DFT results

Within r²SCAN+rVV10, the reaction PH3(g) → PH2* + H* (dissociative adsorption) at the two atoms of one dimer (bare Ge and bare Ge) on Ge(001)-(2×1) with all other surface sites capped by H (2.56 nm² surface cell) is found to have a formed P-Ge bond length in the final state (FS) of 2.34 angstrom and a formed H-Ge bond length in the final state (FS) of 1.54 angstrom.